Crystal & Space group & System & Functional & Remark & Result \\
\hline
Zn$_{2}$Ni$_{3}$Pt$_{3}$ & Pmmm & - & DFT (r2SCAN) & - & D(E) averaged from about 0.2 eV below to about 0.2 eV above E$_{F}$ 0.590 states/eV per atom; spin polarization near the Fermi level -46.66 %; modulus of rigidity (Hill average) 75.29 GPa; isotropic Young's modulus in the Voigt–Reuss–Hill (VRH) scheme 201.3 GPa; largest atomic spin magnetic moment 0.779 Bohr magnetons; Poisson's ratio (Voigt–Reuss–Hill average) 0.337 \\
In$_{4}$CuAg$_{2}$ & C2/m & - & DFT (LDA) & - & D(E) averaged from about 0.2 eV below to about 0.2 eV above E$_{F}$ 0.379 states/eV per atom \\
ordered TiIn$_{0.5}$Al$_{0.5}$ & P4/mmm & (100) in-plane biaxial strain of -1.6% & r2SCAN+SOC & - & D(E) averaged from about 0.2 eV below to about 0.2 eV above E$_{F}$ 0.754 states/eV per atom; average electron speed at the Fermi level 3.307 10⁵ m/s; strain energy 6.889 meV/atom; ⟨σ$_{∥}$⟩ (tension positive) -3.902 GPa \\
Cu$_{3}$AsS$_{4}$ & P$\bar{4}$3m & - & BEEF-vdW & - & D(E) averaged from about 0.2 eV below to about 0.2 eV above E$_{F}$ 0.411 states/eV per atom \\
Pd$_{3}$Ni$_{5}$Nb & Imm2 & - & DFT-PBEsol & - & D(E) averaged from about 0.2 eV below to about 0.2 eV above E$_{F}$ 1.171 states/eV per atom; spin polarization near the Fermi level -19.74 %; largest atomic spin magnetic moment 0.203 Bohr magnetons \\
Nb$_{2}$V$_{2}$CN & P3m1 & - & hybrid DFT (HSE06) & - & D(E) averaged from about 0.2 eV below to about 0.2 eV above E$_{F}$ 0.345 states/eV per atom \\
Ti$_{2}$LaBaN$_{5}$ & P4/mmm & +1.5% [001] uniaxial strain, lateral dimensions fixed & DFT (r2SCAN) & - & D(E) averaged from about 0.2 eV below to about 0.2 eV above E$_{F}$ 0.574 states/eV per atom; strain energy 2.119 meV/atom; uniaxial tensile stress (negative in compression) 3.460 GPa \\
BaMgAgGa & R3m & - & DFT (r2SCAN) & - & D(E) averaged from about 0.2 eV below to about 0.2 eV above E$_{F}$ 0.599 states/eV per atom; average electron speed at the Fermi level 3.622 10⁵ m/s \\
Ta2V3W & R-3m & -1% biaxial strain in the (11-20) plane & hybrid DFT (HSE06) & - & D(E) averaged from about 0.2 eV below to about 0.2 eV above E$_{F}$ 0.247 states/eV per atom; strain energy 3.804 meV/atom; ⟨σ$_{∥}$⟩ (tension positive) -4.033 GPa \\
Sc$_{4}$As$_{3}$S & Cmmm & - & HISS & - & D(E) averaged from about 0.2 eV below to about 0.2 eV above E$_{F}$ 0.182 states/eV per atom \\
PbHf$_{3}$O & Cmcm & - & DFT-PBEsol & - & D(E) averaged from about 0.2 eV below to about 0.2 eV above E$_{F}$ 0.564 states/eV per atom \\
Al$_{2}$Co$_{3}$ & P4/mmm & (001) biaxial strain, ε$_{∥}$ = +1.5%, ε$_{⊥}$ = 0 & OFR2 & - & D(E) averaged from about 0.2 eV below to about 0.2 eV above E$_{F}$ 0.645 states/eV per atom; spin polarization near the Fermi level -22.12 %; largest atomic spin magnetic moment 1.916 Bohr magnetons \\
Al$_{4}$NiPtAgRh & Pmmm & - & DFT (r2SCAN) & - & D(E) averaged from about 0.2 eV below to about 0.2 eV above E$_{F}$ 0.363 states/eV per atom \\
AlFe$_{2}$Cr & F$\bar{4}$3m & - & DFT (LDA) & doubtful & D(E) averaged from about 0.2 eV below to about 0.2 eV above E$_{F}$ 0.742 states/eV per atom; average electron speed at the Fermi level 2.390 10⁵ m/s; spin polarization near the Fermi level -39.84 %; largest atomic spin magnetic moment 1.925 Bohr magnetons \\
BaPdP2 & Cmcm & - & r2SCAN+SOC & - & D(E) averaged from about 0.2 eV below to about 0.2 eV above E$_{F}$ 0.331 states/eV per atom \\
Cr$_{2}$TiHf$_{3}$Si$_{4}$ & Amm2 & - & DFT (LDA) & - & D(E) averaged from about 0.2 eV below to about 0.2 eV above E$_{F}$ 0.528 states/eV per atom \\
MgYRh2Ga2 & P-3m1 & - & WC & - & D(E) averaged from about 0.2 eV below to about 0.2 eV above E$_{F}$ 0.346 states/eV per atom \\
Li2RhGa & F-43m & +1.2% biaxial strain in the (001) plane & rev-vdW-DF2 & - & D(E) averaged from about 0.2 eV below to about 0.2 eV above E$_{F}$ 0.338 states/eV per atom; average electron speed at the Fermi level 7.551 10⁵ m/s; strain energy 1.206 meV/atom; ⟨σ$_{∥}$⟩ (tension positive) 1.105 GPa \\
Ni$_{3}$Sb & P6$_{3}$/mmc & under 10 GPa & LDA+SOC & - & D(E) averaged from about 0.2 eV below to about 0.2 eV above E$_{F}$ 0.718 states/eV per atom \\
CuCl2 & - & sheet, +1.2% uniaxial strain in its plane, at right angles to a shortest lattice vector & DFT-PBEsol & doubtful: a missing or small moment may come from starting with too little spin, or none & D(E) averaged from about 0.2 eV below to about 0.2 eV above E$_{F}$ 1.053 states/eV per atom \\
Ga$_{3}$PdAgRhY$_{3}$ & P$\bar{6}$ & +1.5% [11$\bar{2}$0] uniaxial strain, lateral dimensions fixed & r2SCAN+D3(BJ) & - & D(E) averaged from about 0.2 eV below to about 0.2 eV above E$_{F}$ 0.746 states/eV per atom; strain energy 1.929 meV/atom; uniaxial tensile stress (negative in compression) 2.011 GPa \\
Li$_{6}$TiY$_{2}$ & P6/mmm & - & HISS & - & D(E) averaged from about 0.2 eV below to about 0.2 eV above E$_{F}$ 0.544 states/eV per atom; spin polarization near the Fermi level 11.06 %; largest atomic spin magnetic moment 2.339 Bohr magnetons \\
Mn$_{8}$Cr & I4/mmm & lattice fixed to that of CrNi$_{8}$ & DFT-PBEsol & - & D(E) averaged from about 0.2 eV below to about 0.2 eV above E$_{F}$ 1.334 states/eV per atom \\
InHf$_{2}$C MAX phase & - & -2% uniaxial strain parallel to [1$\bar{1}$00] & DFT-PBEsol & - & D(E) averaged from about 0.2 eV below to about 0.2 eV above E$_{F}$ 0.248 states/eV per atom; strain energy 6.016 meV/atom; uniaxial tensile stress (negative in compression) -5.581 GPa \\